Computed values

| formula | symmetry | functional | electrical resistivity at 300 K [μΩ cm] | experimental value |
|---|---|---|---|---|
| Zr3SiN | Cmcm | DFT (r2SCAN) | 32 | - |
| Nb<sub>2</sub>C | P-3m1 | DFT-PBEsol | 35 | Nb2C (hcp, P63/mmc): resistivity 65 μΩ cm (298 K) |